Crystal & Symmetry & Functional & Calculated minimum direct band gap [eV] \\
\hline
Te4AsP3Se2 & Cm & vdW-DF-cx & 0.398 \\